Simulation summary

With r2SCAN, we obtain for MnRh3B2C2 in P-6m2, No. 187 (+2.4% uniaxial strain along [0001]) a DOS near EF (about ±0.2 eV) of 0.267 states/eV per atom.

With PBEsol, we obtain for HfMoN2 in P-6m2, No. 187 (at 6 GPa) a DOS near EF (about ±0.2 eV) of 0.276 states/eV per atom and an average band velocity magnitude at EF of 2.598 10⁵ m/s.

Calculations on a 2D sheet of Fe2SbPSe6 with PBE yield a DOS near EF (about ±0.2 eV) of 0.829 states/eV per atom, a spin polarization near EF of -88.71 % and a maximum local spin moment of 0.917 μ_B.

Calculations on D019 Fe3Sn (spins alternating (0001) planes) with PBE yield a DOS near EF (about ±0.2 eV) of 0.944 states/eV per atom, a maximum local spin moment of 2.157 μ_B and an energy relative to the ferromagnetically initialized state of 174.4 meV per Fe atom. When Fe3Sn (D0_19, P63/mmc) is measured, the ordered moment is 2.27 μB (for Fe, 77 K).

Calculations on ZrN (zirconium nitride) in F-43m, No. 216 (on the lattice of NbN) with r2SCAN yield a DOS near EF (about ±0.2 eV) of 0.295 states/eV per atom and an average band velocity magnitude at EF of 7.480 10⁵ m/s.

Calculations on ordered Ta0.5Nb0.5MoAs2 in Pm, No. 6 with PBE yield a DOS near EF (about ±0.2 eV) of 0.585 states/eV per atom.

With revPBE+D3(BJ), we obtain for rocksalt indium monoselenide a DOS near EF (about ±0.2 eV) of 0.483 states/eV per atom and an average band velocity magnitude at EF of 8.622 10⁵ m/s.

Calculations on VCSi in Fdd2 (at 1.5 GPa) with PBE yield a DOS near EF (about ±0.2 eV) of 0.548 states/eV per atom.

With optB88-vdW, we obtain for HfSi2 in P6/mmm a DOS near EF (about ±0.2 eV) of 0.534 states/eV per atom and an average band velocity magnitude at EF of 7.519 10⁵ m/s.

With r2SCAN, we obtain for ScVTe4 in P-6m2 a DOS near EF (about ±0.2 eV) of 0.413 states/eV per atom, a spin polarization near EF of 3.37 % and a maximum local spin moment of 1.232 μ_B.

Calculations on fcc yttrium in Fm-3m, No. 225 with PBEsol yield a DOS near EF (about ±0.2 eV) of 1.461 states/eV per atom, an average band velocity magnitude at EF of 3.690 10⁵ m/s, a VRH shear modulus G of 25.20 GPa, a Young's modulus (Voigt–Reuss–Hill average) of 62.96 GPa, a single-crystal elastic constant C11 of 62.28 GPa and a single-crystal elastic constant C12 of 31.65 GPa. When Y (P63/mmc) is measured, the shear modulus is 26 GPa (298 K). When Y (hcp, P63/mmc) is measured, the Young's modulus is 66.3 GPa (production-grade metal).

Calculations on ordered W0.5Mo0.5N in Pmm2, No. 25 with LDA yield a DOS near EF (about ±0.2 eV) of 0.516 states/eV per atom.

Calculations on ZrSi2C2Sn in Imm2, No. 44 (on the lattice of GeSi2C2Sn) with optB88-vdW yield a DOS near EF (about ±0.2 eV) of 0.594 states/eV per atom.

With LAK, we obtain for CaCuOTe in Pmmm, No. 47 a DOS near EF (about ±0.2 eV) of 0.341 states/eV per atom and an average band velocity magnitude at EF of 4.741 10⁵ m/s.

Calculations on FeCo4 in I4/mmm, No. 139 (-1% uniaxial strain along [100]) with PBE yield a DOS near EF (about ±0.2 eV) of 0.928 states/eV per atom, a spin polarization near EF of -58.33 % and a maximum local spin moment of 2.458 μ_B.

With r2SCAN, we obtain for fluorite hafnium dihydride in Fm-3m, No. 225 a DOS near EF (about ±0.2 eV) of 0.411 states/eV per atom and an average band velocity magnitude at EF of 2.817 10⁵ m/s.

Calculations on a 2D sheet of ordered MoTaSe1.5Te2.5 (on the lattice of Mo2V2Se3Te5) with PBEsol yield a DOS near EF (about ±0.2 eV) of 0.433 states/eV per atom.

Calculations on CoPdMn in P-3m1, No. 164 with r2SCAN (remark: not the ground state) yield a DOS near EF (about ±0.2 eV) of 0.845 states/eV per atom, a spin polarization near EF of -48.76 % and a maximum local spin moment of 3.836 μ_B.

Calculations on VReS4 in P-6m2, No. 187 (at 2 GPa) with PBEsol yield a DOS near EF (about ±0.2 eV) of 0.845 states/eV per atom.

Calculations on ScRe2SiC in Cmcm, No. 63 with rSCAN yield a DOS near EF (about ±0.2 eV) of 0.434 states/eV per atom.

Calculations on α-MoSi2 in I4/mmm with r2SCAN yield a DOS near EF (about ±0.2 eV) of 0.073 states/eV per atom.

With r2SCAN, we obtain for CrTi2VC4 in C2/m, No. 12 (+0.8% biaxial strain in the (100) plane) a DOS near EF (about ±0.2 eV) of 0.474 states/eV per atom, a ΔE vs. the undeformed cell of 2.287 meV/atom and a mean in-plane stress (negative in compression) of 4.881 GPa.

Calculations on CuSe (copper(II) selenide) in P4/nmm, No. 129 (-0.75% uniaxial strain along [100]) with LDA yield a DOS near EF (about ±0.2 eV) of 0.669 states/eV per atom and an average band velocity magnitude at EF of 4.815 10⁵ m/s.

Calculations on KBiNb2O6 in P4/mmm, No. 123 (at 10 GPa) with RPBE yield a DOS near EF (about ±0.2 eV) of 0.400 states/eV per atom.